Simulation summary

SrMgMnPt2 in I-4m2 by r²SCAN (remark: not the ground state; without LO-TO splitting) → top zone-centre optical mode 274 cm-1
Cu2ZnPbS2Se2 in Fmm2, on the lattice of Cu2ZnGeS2Se2 by GGA-PBEsol (remark: without LO-TO splitting) → top zone-centre optical mode 351 cm-1
Mg4TeSe3 in Pm-3m, +2% biaxial strain in the (111) plane by r²SCAN (remark: without LO-TO splitting) → top zone-centre optical mode 255 cm-1
Ni5SiP in P4/mmm by PET-OMat-S (machine-learned potential) (remark: without LO-TO splitting) → top zone-centre optical mode 394 cm-1